{"formula": "Al5P4Sb", "sg": "I-4", "case": "(100) surface, 13.3 Å film", "xc": "HISS+SOC", "calculated band-gap energy [eV]": 1.33}
{"formula": "Co2YGe2", "sg": "I4/mmm, #139", "xc": "HSE06 hybrid DFT", "calculated band-gap energy [eV]": 0.00}
{"formula": "MoTa2O6 (001)", "sg": "P4_2/mnm, #136", "case": "8.5 Å thick film", "xc": "HSE06 hybrid DFT", "calculated band-gap energy [eV]": 0.00}
{"formula": "HgCd4S4Te (010)", "sg": "Cm, #8", "case": "6.3 Å thick film", "xc": "DFT-LDA", "calculated band-gap energy [eV]": 1.59}